- hexagonal thallic chloride (#176): DD-RSH-CAM with spin-orbit coupling computed smallest vertical gap relative to the band gap Eg, both from DD-RSH-CAM 0.07 eV
- NaCaBr3 (R-3): DD-RSH-CAM with spin-orbit coupling computed smallest vertical gap relative to the band gap Eg, both from DD-RSH-CAM 0.00 eV